{"formula": "c-indium sesquioxide", "case": "oxygen vacancy (V_O), charge 0, atom: In with 5 O at 2.12 to 2.24 Å, 2.1 Å from the defect", "xc": "r2SCAN ΔSCF", "remark": "such values missed their lab check, which had only other elements; this charge is never the stable one in HSE06; less sure, as charge may have moved towards the hole", "ΔE_B(In 3d) relative to the same site in the perfect lattice [eV]": -0.32, "ΔE_B(In 3d) relative to the perfect-crystal In site average [eV]": -0.30, "screening contribution to the In 3d binding-energy shift with respect to the corresponding site in the pristine crystal [eV]": -0.72}
{"formula": "amorphous multicomponent oxide with In, Ga and Zn cations in a mole ratio of 4:1:1", "case": "In atom (neighbours O at 2.02, 2.11 and 2.21 Å; H at 1.75 Å; nearest metal In at 3.19 Å; 1.75 Å from the defect) at an O vacancy holding one H (charge -1; as H on metal; the missing O was bonded to 3 In and 1 Ga; nearest metals In at 2.2 Å, In at 2.2 Å, Ga at 2.6 Å, In at 2.9 Å and In at 3.0 Å)", "xc": "HSE06 ΔSCF on r2SCAN geometries", "remark": "not checked against measurements; a learned potential made the glass; metals trap two of the electrons, and in HSE06 such forms are almost never as stable as charge +1; includes a lasting rearrangement of the glass; without the cell's charged background, about 0.2 eV higher per unit of positive charge", "XPS chemical shift ΔE_b of the In 3d level relative to its mean in the defect-free film [eV]": 0.23}